DFT results

Fm-3m MgSe(100) deposited on I-42d CaGeN$_2$(001) | r²SCAN+rVV10 with HSE06 band edges | VBM of MgSe relative to CaGeN$_2$: 0.11 eV | CBM of MgSe relative to CaGeN$_2$: -1.36 eV
R3m BaTiO3(11-20) on P-4m2 InGaSb2(100) [zincblende (110)] | r²SCAN+rVV10 with HSE06 band edges | VBM of BaTiO$_3$ relative to InGaSb$_2$: -2.86 eV | CBM of BaTiO$_3$ relative to InGaSb$_2$: 0.69 eV
R-3m GeSb$_2$Te$_4$(0001) deposited on P6$_3$/mmc MoS$_2$(0001) | r²SCAN+rVV10 with HSE06 band edges | VBM of GeSb$_2$Te$_4$ relative to MoS$_2$: 1.00 eV
F-43m GaAs(110) deposited on I-42d CuInS$_2$(110) | r²SCAN+rVV10 with dielectric-dependent hybrid r²SCAN band edges | VBM of GaAs relative to CuInS$_2$: 0.40 eV
Fm-3m PbS(110) deposited on Fddd InOF(101) | r²SCAN+rVV10 with HSE06 band edges | VBM of PbS relative to InOF: 2.70 eV
Ia-3 Sc$_2$O$_3$(100) deposited on Cmcm SnSe(010) | r²SCAN+rVV10 with HSE06 band edges | VBM of Sc$_2$O$_3$ relative to SnSe: -3.37 eV | CBM of Sc$_2$O$_3$ relative to SnSe: 1.82 eV
R-3 ZnPdF$_6$(01-12) deposited on Pnma YScO$_3$(110) | r²SCAN+rVV10 with HSE06 band edges | VBM of ZnPdF$_6$ relative to YScO$_3$: -2.15 eV | CBM of ZnPdF$_6$ relative to YScO$_3$: -4.55 eV
P4/nmm LaSF(001) deposited on Fd-3m MgAl$_2$O$_4$(100) | r²SCAN+rVV10 with HSE06 band edges | VBM of LaSF relative to MgAl$_2$O$_4$: 1.54 eV | CBM of LaSF relative to MgAl$_2$O$_4$: -3.38 eV
P-3m1 La$_2$O$_3$(0001) deposited on C2/c CaAl$_4$O$_7$(100) | r²SCAN+rVV10 with HSE06 band edges | VBM of La$_2$O$_3$ relative to CaAl$_4$O$_7$: 0.98 eV | CBM of La$_2$O$_3$ relative to CaAl$_4$O$_7$: 0.37 eV
F-43m CdSe(100) deposited on F-43m GaSb(100), lattice match 2 | r²SCAN+rVV10 | VBM of CdSe relative to GaSb: -1.09 eV
Cc Cu$_2$SnS$_3$(010) deposited on F-43m AlAs(100) | r²SCAN+rVV10 with HSE06 band edges | VBM of Cu$_2$SnS$_3$ relative to AlAs: 0.47 eV | CBM of Cu$_2$SnS$_3$ relative to AlAs: -0.91 eV
P-4m2 AlInAs$_2$(001) [zincblende (100)] deposited on C2/m Al$_2$O$_3$(100) | r²SCAN+rVV10 with HSE06 band edges | VBM of AlInAs$_2$ relative to Al$_2$O$_3$: 3.75 eV | CBM of AlInAs$_2$ relative to Al$_2$O$_3$: -1.49 eV